crystal & system & functional & remark & stable charge across the gap of Ge [e] \\
\hline
normal Ge-Ge bond near the interface between nitrided GeO$_2$ and Ge(001) & 1.1 Å into the Ge from interface 2 & TASK & one site in one model; shallow levels aren't counted & 0.00 \\